In₂Sb [P6₃/mmc]; rev-vdW-DF2; heat of formation: -0.01 eV/atom
Ge₃PbSi₃Sn [Pm], under biaxial strain of -1% in the (001) plane; DFT-r2SCAN; softest optical mode frequency at q = 0 (negative if unstable): 42.22 cm^-1
aluminium monotelluride [R3̄m]; HSE06+D3(BJ); calculated minimum direct band gap: 2.254 eV
Hf2ZrC2 [R-3m]; PET-OMAD-S (machine-learned potential); softest optical mode frequency at q = 0 (negative if unstable): 99.23 cm^-1
Bi₂SnZn [I4̄2d], uniaxially strained by +1.5% along [001], zero transverse strain; DFT-r2SCAN (remark: without LO-TO splitting); ω_max(Γ): 165 cm^-1
AuMgSi₂Sr [I4̄m2]; DFT-HSE06; heat of formation: -0.47 eV/atom
HfIrMgTl [F4̄3m], in the MgHfIrAl lattice; DFT-PBEsol (remark: doubtful); total (electronic + ionic) dielectric constant: 28.8
titanium triselenide [Cmcm]; r2SCAN+D3(BJ); softest optical mode frequency at q = 0 (negative if unstable): 38.00 cm^-1